According to r2SCAN, a bismuth-on-aluminum substitution in ordered Ga$_{0.875}$Al$_{0.125}$As (space group F$\bar{4}$3m) (chemically ordered alloy) has a Bader charge on Bi for defect charge state q = +2 of 0.60 e, a Bader charge on Bi for defect charge state q = +1 of 0.64 e and a Bader charge on Bi for defect charge state q = 0 of 0.69 e. At the r2SCAN+rVV10 level, Bi on As's site in alpha-As2Te3 (space group C2/m) (on the 4i site with 3 Te neighbours at a mean 2.67 Å) shows a Bader charge on Bi for defect charge state q = 0 of 0.69 e.